First-principles data

LDA gives Na2Ga2SeTe3 [C2] an energy of formation of -0.61 eV per atom. r²SCAN predicts that 3R β-CuCNS [R3m] (+2% uniaxial strain along [11-20], other dimensions held) has a lowest optical phonon at the zone centre (negative if imaginary) of 115.7 cm⁻¹, a mean electronic relative permittivity of 4.520 and a long-wavelength refractive index (mean over directions) of 2.126. HSE predicts that WMo2Cr [F-43m, cubic] (-1.5% biaxial strain parallel to (001)) has a volume of 14.2 Å³ per atom. rVV10 predicts that Pt3TeSSe4 [P3m1] has a bulk modulus of 54 GPa.